Calculated properties

Task: estimate the r2SCAN+rVV10 result for Bi₄Mg₂Ba₃ (401) in C2/m.
Answer: electron work function 3.79 eV

Q: What does r2SCAN give for Al₂Pt₂La (100) in P4/nmm?
A: The electron work function is 3.89 eV.

Task: estimate the r2SCAN result for the (111) surface of Cu5Au4Al in P4/m.
Answer: electron work function 4.65 eV

Task: estimate the r2SCAN+rVV10 result for Nb₄PdCo₂S₁₂ (201̄) in C2/m (no spin).
Answer: electron work function 5.98 eV

Task: estimate the r2SCAN result for IrMn₃ (202̄1) in P6₃/mmc.
Answer: electron work function 4.42 eV

Q: What does r2SCAN+rVV10 give for Ni₅Co₂ (312̄) in C2/c?
A: The electron work function is 4.87 eV.

Q: What does r2SCAN give for Cr₂W (211) in I4/mmm?
A: The electron work function is 4.09 eV.

Q: What does r2SCAN give for the (100) surface of AcS in Fm-3m?
A: The electron work function is 1.74 eV.

Q: What does r2SCAN give for Bi₃Ni₂ (0001) in R3̄c (no spin)?
A: The electron work function is 4.16 eV.

Task: estimate the r2SCAN+rVV10 result for Hf₃Na₂Te₆ (130) in C2/m.
Answer: electron work function 3.99 eV

Task: estimate the r2SCAN result for the (11-20) surface of V6Fe7 in R-3m.
Answer: electron work function 4.21 eV

Task: estimate the r2SCAN result for Pt₆ZrSm (113) in P4/mmm.
Answer: electron work function 4.43 eV

Q: What does r2SCAN give for Ti₂ZrGe (101) in P4₂/n?
A: The electron work function is 3.71 eV.

Task: estimate the r2SCAN+rVV10 result for BiPtBa (112̄2) in P6̄m2.
Answer: electron work function 2.89 eV

Task: estimate the r2SCAN+rVV10 result for the (0001) surface of Nb2PdTe6 in P-31m.
Answer: electron work function 4.73 eV

Q: What does r2SCAN give for Pd₂Sr₂Sb (201̄) in C2/c?
A: The electron work function is 3.11 eV.

Task: estimate the r2SCAN result for Cr₇Se₈ (111̄) in C2/m.
Answer: electron work function 4.36 eV

Q: What does r2SCAN give for the (10-12) surface of Hf3Pd3Al2 in P63/mcm?
A: The electron work function is 4.10 eV.

Q: What does r2SCAN give for NaCl-type thorium monophosphide (100)?
A: The electron work function is 2.92 eV.

Q: What does r2SCAN give for CoRe₃ (303̄1) in P6₃/mmc?
A: The electron work function is 5.03 eV.

Task: estimate the r2SCAN+rVV10 result for the (010) surface of AgSn2Se3 in C2/m.
Answer: electron work function 4.53 eV

Task: estimate the RPBE result for B35 SnCo (101̄0) (no spin).
Answer: electron work function 4.13 eV

Task: estimate the RPBE result for Bi₂Sn₅In₂ (312̄) in C2/m.
Answer: electron work function 3.88 eV

Q: What does r2SCAN give for the (011) surface of V5GaC2 in Immm?
A: The electron work function is 3.93 eV.

Task: estimate the r2SCAN result for Sc₃GeC (110) in Pm3̄m.
Answer: electron work function 2.51 eV

Task: estimate the r2SCAN result for the (102) surface of Ba3Pt2Zn in Pnma.
Answer: electron work function 2.39 eV

Task: estimate the PBEsol result for a (110)-oriented surface of thorium digermanide (ThGe₂) in Cmmm.
Answer: electron work function 4.27 eV

Task: estimate the r2SCAN result for ZnIr₂Si (103) in P4/mmm.
Answer: electron work function 4.74 eV

Q: What does r2SCAN give for Nb₄Ba₄O₁₁ (001) in P4/mmm?
A: The electron work function is 1.72 eV.

Q: What does r2SCAN+rVV10 give for the (0001) surface of Sc3Ni2Ir in P-3m1?
A: The electron work function is 3.36 eV.

Task: estimate the r2SCAN result for TaHf₅C₆ (131) in C2/m.
Answer: electron work function 3.71 eV

Task: estimate the r2SCAN result for GaY₃O (001) in Cmcm.
Answer: electron work function 2.65 eV